## PtPdSi (F-43m), +3% uniaxial strain along [001], other dimensions held
r²SCAN results
density of states within about 0.2 eV of the Fermi energy: 0.397 states/eV per atom
average Fermi velocity: 7.382 10⁵ m/s
energy relative to the unstrained structure: 5.210 meV/atom
uniaxial normal stress (compression negative): 4.384 GPa

## VZrSi (P4/nmm, tetragonal), +1.5% shear strain between [001] and [100]
DFT-LDA results
density of states within about 0.2 eV of the Fermi energy: 0.486 states/eV per atom
energy relative to the unstrained structure: 1.201 meV/atom
τ: 1.645 GPa

## GePb2C2 (R3m)
rVV10 results
density of states within about 0.2 eV of the Fermi energy: 0.369 states/eV per atom

## ordered CoGe<sub>0.4</sub>Si<sub>0.6</sub> (P4/mmm, tetragonal), +0.5% biaxial strain in the (001) plane
GGA-PBE results
density of states within about 0.2 eV of the Fermi energy: 0.611 states/eV per atom
near-E<sub>F</sub> spin polarization: -30.45 %
largest atomic spin magnetic moment: 0.671 μ_B
energy relative to the unstrained structure: 0.423 meV/atom
mean in-plane normal stress in the tension-positive convention: 1.018 GPa

## Co3Sn2 (R-3m), +4.5% biaxial strain in the (0001) plane, other dimensions held
r²SCAN results
density of states within about 0.2 eV of the Fermi energy: 0.611 states/eV per atom
near-E<sub>F</sub> spin polarization: -42.15 %
largest atomic spin magnetic moment: 1.564 μ_B

## HfZrTiS6 (P3m1)
GGA-PBE results
density of states within about 0.2 eV of the Fermi energy: 0.352 states/eV per atom

## SiAs<sub>2</sub>CSe<sub>5</sub> (P3m1, trigonal)
DFT-LDA results
remark: doubtful
density of states within about 0.2 eV of the Fermi energy: 0.248 states/eV per atom

## L12 FePd<sub>3</sub> (Pm-3m, cubic), +2.4% biaxial strain in the (001) plane
r²SCAN results
density of states within about 0.2 eV of the Fermi energy: 0.641 states/eV per atom
average Fermi velocity: 3.853 10⁵ m/s
near-E<sub>F</sub> spin polarization: -47.22 %
largest atomic spin magnetic moment: 3.498 μ_B
experimental value: unstrained FePd3 (Cu3Au type, Pm-3m): ordered moment = 2.73 μB (for Fe, 300 K, neutron diffraction and magnetization)

## MnAu (Pm-3m, cubic)
r²SCAN results
remark: not the ground state
density of states within about 0.2 eV of the Fermi energy: 0.421 states/eV per atom
average Fermi velocity: 9.182 10⁵ m/s
near-E<sub>F</sub> spin polarization: -34.64 %
largest atomic spin magnetic moment: 4.159 μ_B
experimental value: MnAu (phase not stated): ordered moment = 4.6 μB (for Mn, neutron diffraction)

## Pd<sub>2</sub>Ge (P6<sub>3</sub>/mmc, hexagonal)
r²SCAN results
remark: doubtful: the k-mesh, or the interpolation on it, may be too coarse
density of states within about 0.2 eV of the Fermi energy: 0.467 states/eV per atom

## Cu (Fm-3m)
PBE+rVV10L results
density of states within about 0.2 eV of the Fermi energy: 0.303 states/eV per atom
average Fermi velocity: 10.88 10⁵ m/s
G<sub>VRH</sub>: 53.05 GPa
E<sub>Hill</sub>: 141.9 GPa
second-order elastic constant C<sub>11</sub>: 182.2 GPa
second-order elastic constant C<sub>12</sub>: 127.7 GPa
experimental value: shear modulus = 45 GPa (291 K), Young's modulus = 124 GPa (fcc), C11 = 169 GPa (fcc), C12 = 121 GPa (fcc, single crystal, 298 K)

## NbTi<sub>4</sub>N<sub>5</sub> (R-3m, rhombohedral), +1.5% uniaxial strain along [0001]
GGA-PBE results
density of states within about 0.2 eV of the Fermi energy: 0.391 states/eV per atom

## NiCo<sub>2</sub>Fe<sub>2</sub> (R3m, rhombohedral), on the lattice of Fe2Co2Pt
r²SCAN results
density of states within about 0.2 eV of the Fermi energy: 0.909 states/eV per atom
near-E<sub>F</sub> spin polarization: -70.32 %
largest atomic spin magnetic moment: 3.032 μ_B

## AuBSe<sub>2</sub> (P3m1, trigonal)
GGA-PBEsol results
density of states within about 0.2 eV of the Fermi energy: 0.245 states/eV per atom

## TaGeSi (I4mm, tetragonal), +1.5% biaxial strain in the (001) plane
GGA-PBE results
density of states within about 0.2 eV of the Fermi energy: 0.298 states/eV per atom
average Fermi velocity: 7.544 10⁵ m/s
energy relative to the unstrained structure: 7.188 meV/atom
mean in-plane normal stress in the tension-positive convention: 4.856 GPa

## NbHfC<sub>2</sub> (P4/mmm, tetragonal)
r²SCAN results
density of states within about 0.2 eV of the Fermi energy: 0.281 states/eV per atom
average Fermi velocity: 7.554 10⁵ m/s